Calculated properties

hydroxylated monoclinic HfO2(-111), with 2.3 terminal OH and 2.3 bridging OH per nm², reaction [C4H9S]* + MoO2Cl2 → Cl* + [C4H9S]MoO2Cl at a full inhibitor layer of butanethiol (bound by BuSH + OH* → C4H9S* + H2O; 3.8 per nm²), 1.31 nm² cell, gas at 10 Pa / transition-state theory on optB88-vdW//r²SCAN+rVV10 (remark: not checked against measurements; a higher saddle may lie on the way; in the adsorbed product the ligand only bridges to the surface; no saddle was found; the products lie above the transition state; with estimated vibrations) / log10 of the net turnover frequency in s⁻¹ at 250 °C, neglecting competing reactions 0.4 / log10 of the net turnover frequency in s⁻¹ at 400 °C, neglecting competing reactions 1.5 / log10 of the net turnover frequency in s⁻¹ at 550 °C, neglecting competing reactions 2.2
clean (100) surface of TiN, reaction ZnEt2 → ZnEt* + Et* (ZnEt2 = diethylzinc) at a full inhibitor layer of aniline (bound by aniline → C6H6N* + ½ H2; 4.5 per nm²), less one molecule per cell,, 1.78 nm² supercell / r²SCAN+rVV10 (remark: not checked against measurements; its electronic state is in doubt) / surface reaction barrier starting from the adsorbed state 0.68 eV